trigonal Co3MnGe2 (P-3m1) by r2SCAN meta-GGA => calculated density 8.89 g/cm3, formation energy with respect to competing phases 52 meV per atom, cohesive energy 4.36 eV per atom, DOS(EF) 0.30 per eV per atom
cubic antiperovskite Sr3PN by r²SCAN+rVV10 => incompressibility 55 GPa
monoclinic MgB2O4 (magnesium metaborate) (C2/c) by the RPA on formation and cohesion (on r²SCAN's orbitals) => RPA formation energy -2.79 eV per atom, RPA atomization energy per atom 5.99 eV per atom
NaPF6 (Fm-3m) by HSE06 hybrid DFT => calculated electronic band gap 9.89 eV